| crystal | system | theory | remark | Bader charge of the reacting Ru atom at the transition state [e] | Bader charge of the reacting C atom at the transition state [e] | Bader charge of the reacting H atom at the transition state [e] |
|---|---|---|---|---|---|---|
| clean (0001) facet of Ru | reaction Ru(EtCp)2 → C14H17Ru* + H* (by C-H scission; Ru(EtCp)2 = bis(ethylcyclopentadienyl)ruthenium) at a full inhibitor layer of 1,2-ethanedithiol (bound by ethanedithiol → C2H5S2* + ½ H2; 3.2 per nm²), slab cell with a surface area of 1.57 nm² | r²SCAN+rVV10 | the inhibitors move aside, over an unknown barrier | 0.13 | -0.21 | -0.04 |